r2SCAN+rVV10 predicts that HfTi2NbSi8 in Amm2 (+4.5% biaxial strain in the (001) plane, other dimensions held) has a density of states N(E) averaged over approximately E_F ± 0.4 eV of 0.350 states/eV per atom.
GGA-PBE predicts that ordered AuGa0.25Al1.75 in R3m has a density of states N(E) averaged over approximately E_F ± 0.4 eV of 0.291 states/eV per atom.
rev-vdW-DF2 predicts that Ge3Si5C5Sn3 in P3m1 (+2% uniaxial strain along [1-100]) has a density of states N(E) averaged over approximately E_F ± 0.4 eV of 0.151 states/eV per atom, an elastic strain energy of 2.276 meV per atom and a uniaxial stress σ (positive in tension) of 2.740 GPa.
PBE+D3(BJ) gives W2Mo2Se3Te5 in Pm (+1.5% uniaxial strain along [010], other dimensions held) a density of states N(E) averaged over approximately E_F ± 0.4 eV of 0.334 states/eV per atom, an elastic strain energy of 1.814 meV per atom and a uniaxial stress σ (positive in tension) of 1.960 GPa.